* cesium potassium zinc antimonide Cs2K2ZnSb2 (#166): r2SCAN+rVV10 ΔE_hull 39 meV/atom, crystal binding energy relative to isolated atoms 2.07 eV atom⁻¹, calculated density 3.28 g/cm³, SOC-corrected formation energy -0.548 eV atom⁻¹
* barium platinum aluminum phosphide Ba2Pt6AlP (#166): r2SCAN average interband contribution to Im(ε) in the 800–2500 nm range 31
* Hf-Fe-Pd compound Hf4FePd (#124): r2SCAN Hf-5d N(EF) per eV per Hf atom 1.07, Fe-3d N(EF) per eV per Fe atom 0.88, Pd-4d N(EF) per eV per Pd atom 0.26
* Sc-Ir-Zn compound Sc3Ir4Zn (#123): r2SCAN rigidity modulus 90.2 GPa, Young modulus 234 GPa, Poisson ratio (ν) 0.29, calculated density 12.8 g/cm³, hydrostatic bulk modulus 190 GPa, elastic anisotropy index Aᵁ 0.06
* SrRuSi3 (I4mm): r2SCAN intensity reflection coefficient at 450 nm 49 %, intensity reflection coefficient at 550 nm 56 %, intensity reflection coefficient at 633 nm 64 %, intensity reflection coefficient at 650 nm 65 %
* Pd-Au-Sn compound Pd4Au4Sn (#139): r2SCAN mean Bader effective charge QB of Pd -0.04 e, mean Bader effective charge QB of Au -0.21 e, mean Bader effective charge QB of Sn 1.00 e
* PtAg4Zn5 (P4/mmm): r2SCAN interband part of Im ε(ω) at a photon energy of 3 eV 8.5, interband part of Im ε(ω) at a photon energy of 5 eV 4.5
* francium manganese arsenide FrMnAs (#129): r2SCAN+rVV10 average atomic basin volume of francium from Bader analysis 41.5 Å³, average atomic basin volume of manganese from Bader analysis 14.8 Å³, average atomic basin volume of arsenic from Bader analysis 33.0 Å³
* Fe4OF6 (C2/c): r2SCAN+U average atomic basin volume of iron from Bader analysis 10.1 Å³, average atomic basin volume of oxygen from Bader analysis 13.9 Å³, average atomic basin volume of fluorine from Bader analysis 12.1 Å³
* rubidium zinc tin chloride RbZnSnCl5 (#15): r2SCAN+rVV10 EFG Vzz (Rb) 4.27 ×10²¹ V/m², asymmetry parameter η of the Rb EFG tensor 0.48, magnitude of e²qQ/h at the Rb site 13.8 MHz, maximum rubidium nuclear quadrupole resonance (NQR) frequency 7.15 MHz, EFG Vzz (Zn) -1.40 ×10²¹ V/m², asymmetry parameter η of the Zn EFG tensor 0.77
* barium zinc niobium oxide Ba4ZnNb3O12 (#229): r2SCAN (remark: metallic, and in good metals electrons carry most of the heat) Pugh's ratio B/G 2.13, longitudinal sound velocity 6.36 km/s, sound velocity vT (shear mode) 3.42 km/s, average elastic wave velocity vm 3.82 km/s, Debye temperature TD 474 K, minimum lattice thermal conductivity 1.3 W m-1 K-1
* Sr4PCl5 (Immm): r2SCAN+rVV10 n(P 3p) per atom summed over filled states 5.0, P 3p-band center vs. VBM (occupied states) -0.50 eV, n(Cl 3p) per atom summed over filled states 5.8, Cl 3p-band center vs. VBM (occupied states) -4.32 eV
* titanium manganese palladium antimonide Ti2MnPdSb2 (#160): r2SCAN n(Sb 5s) per atom summed over filled states 1.6, band center ε_5s − EF of occupied Sb states -10.33 eV, n(Sb 5p) per atom summed over filled states 3.8, band center ε_5p − EF of occupied Sb states -3.67 eV
* Ti-Fe-Zn compound Ti11Fe4Zn9 (#65): r2SCAN first-neighbor distance r(Ti–Fe) 2.38 Å, first-neighbor distance r(Fe–Zn) 2.62 Å, distance between nearest zinc atoms 2.62 Å, first-neighbor distance r(Ti–Zn) 2.69 Å
* platinum boride PtB (#2): r2SCAN elastic tensor component C11 247 GPa, elastic tensor component C12 200 GPa, elastic tensor component C13 171 GPa, elastic tensor component C22 327 GPa, elastic tensor component C23 254 GPa, elastic tensor component C33 434 GPa
* La3(TeO6)(BO3) (P63): r2SCAN n(La 5d) per atom summed over filled states 1.1, La 5d-band center vs. VBM (occupied states) -2.28 eV, n(La 4f) per atom summed over filled states 0.2, La 4f-band center vs. VBM (occupied states) -1.36 eV, n(B 2p) per atom summed over filled states 1.0, B 2p-band center vs. VBM (occupied states) -3.97 eV